formula	space group	system	theory	remark	isotropic ²⁰⁹Bi hyperfine coupling a [MHz]	axial ²⁰⁹Bi hyperfine coupling b (A∥ = a + 2b) [MHz]
diamond cubic Si	Fd-3m	carbon on a lattice site complexed with bismuth on a lattice site, charge 0, spin 1/2, about C3v symmetry, nucleus: Bi with 1 C at 2.60 Å and 3 Si at 2.65 Å, part of the defect, 2.6 Å from the atom with the most spin	hybrid DFT (HSE06)	the isotropic part lacks core polarization	7239	26.8
diamond-cubic Ge	-	vacancy complexed with bismuth on a lattice site, at the measured lattice, charge 0, spin 1/2, about Cs symmetry, nucleus: Bi with 3 Ge at 2.76 to 2.77 Å, part of the defect, 3.28 Å from the atom with the most spin	hybrid DFT (HSE06)	probably depends on the cell's size; sensitive to the k-mesh; rough, as it's sensitive to the k-mesh; the isotropic part lacks core polarization	67.5	16.0